Computed values

Crystal	Space group	Case	Functional	Remark	Result
Ni2Pd5	C2/m	-	DFT (r2SCAN)	-	volume 13.9 Å³/atom
Ni4AgAl5	P4/mmm	-	PET-OMat-S (machine-learned potential)	-	Hill shear modulus 57.48 GPa; VRH Young's modulus 151.6 GPa; elastic modulus C11 188.0 GPa; elastic modulus C12 116.7 GPa; elastic modulus C13 120.1 GPa; elastic modulus C33 167.9 GPa
NbV2Si6	C222	-	optB88-vdW	doubtful: it includes the strain energy of another functional's geometry	formation energy -0.33 eV per atom
ordered Mo0.5W0.5C	P-6m2	-	MACE-MPA-0 (machine-learned potential)	-	formation energy -0.11 eV per atom
Zn4MnSe4Te	I-4	-	DFT (r2SCAN)	-	volume 24.3 Å³/atom
ZnRh7	Fm-3m	-	DFT (r2SCAN)	-	bulk modulus 259 GPa
GaB2N2Sb	Fmm2	lattice fixed to that of GaB2N2As	TASK	-	theoretical band gap 0.64 eV
PtBiS	P2_13	-	BEEF-vdW	-	ν_H 0.350; speed of sound (longitudinal, polycrystalline) 3.359 km/s; polycrystalline shear wave velocity 1.612 km/s; Debye characteristic temperature from elastic data 191.5 K